N on O's site next to Y on Hf's site in monoclinic HfO2 in P21/c (charge +3, spin 1/2, on the O site with 3 Hf at a mean 2.08 Å, about C1 symmetry, nucleus: Hf with 7 O at 2.03 to 2.49 Å, 3.41 Å from the atom with the most spin) was studied in r2SCAN on HSE06 geometries (remark: the isotropic part lacks core polarization), where its isotropic ¹⁷⁷Hf hyperfine coupling a equals 8.30 MHz and its axial ¹⁷⁷Hf hyperfine coupling b (A∥ = a + 2b) equals 1.21 MHz.
A K atom occupying a Hf lattice site in hafnon (hafnium(IV) silicate) (with the pure elements as reservoirs) was studied in rev-vdW-DF2 with HSE06 band edges (remark: not checked against measurements), where its formation energy with Fermi level in mid gap equals 8.85 eV and its most stable charge with Fermi level in mid gap equals -3 e.
An ordered monolayer of the sulfonic acid C18H38O3S (R-SO3H → RSO3* + ½ H2, R = octadecyl) on bare Rh(111) (3.22 molecules per nm², 1 per cell) was studied in BEEF-vdW on rev-vdW-DF2 geometries (remark: not checked against measurements), where its reaction energy per molecule (from the uncoated surface and the gas, negative if favourable) equals -1.94 eV and its work function of the uncoated surface equals 5.37 eV.
Within r2SCAN (VASP), Ni on Sc's site at the antiphase boundary on (111) in Al3Sc in Pm-3m (with a shift of 1/2[1-10], relative to its site in the bulk) (remark: not checked against measurements; the reference site may not be converged; a lower structure may be missing) is found to have a site energy (1.2 Å from the fault's middle, beside 11 Al and 1 Sc) of -0.562 eV, a site energy (3.5 Å from the fault's middle, beside 12 Al) of -0.065 eV, a site energy (5.9 Å from the fault's middle, beside 12 Al) of 0.050 eV and a site energy (8.3 Å from the fault's middle, beside 12 Al) of -0.066 eV.
An Y atom occupying an Al lattice site next to a Li atom occupying an Al lattice site in aluminium nitride (charge -1, spin 1/2, about Cs symmetry, nucleus: Li with 4 N at 1.95 to 2.18 Å, part of the defect, 2.18 Å from the atom with the most spin) was studied in DFT-HSE06, where its principal ⁷Li hyperfine value (smallest in size) equals -1.67 MHz, its principal ⁷Li hyperfine value (middle in size) equals -9.00 MHz and its principal ⁷Li hyperfine value (largest in size) equals -9.64 MHz.
Within CCSD(T)//ωB97X-D3(BJ), the gas-phase ion-pair formation e⁻ + Ge(OH)(OtBu) → Ge(OtBu)⁺ + OH⁻ + e⁻ (remark: not checked against measurements) is found to have a thermochemical threshold energy at 0 K of 8.93 eV.
rutile TiO2 with 2 W for Ti and 1 Ti vacancy in 16 formula units (lowest arrangement found, stress-free, space group Fmm2, the ideal rutile cell's axes a ≤ b) was studied in DFT-PBEsol (remark: not checked against measurements), where its lattice constant a equals 4.618 Å, its lattice constant b equals 4.618 Å, its lattice constant c equals 2.937 Å, its volume per formula unit equals 31.31 Å³ and its largest deviation of a cell angle from 90° equals 0.4 degrees.
Within harmonic transition-state theory on RPBE//rev-vdW-DF2, the reaction Co(tmeda)Cl2* → Co(CH3N(CH2)CH2CH2N(CH3)CH3)Cl2* + H* on Co/Si-terminated CoSi(100) precovered with 10.2 H per nm² (1.56 nm² cell, tmeda: tetramethylethylenediamine) (remark: may be too fast, as any rise to the separated fragments isn't counted) is found to have a log10 of the reaction probability per collision from the gas (300 °C, if the layer doesn't block it) of -35.4.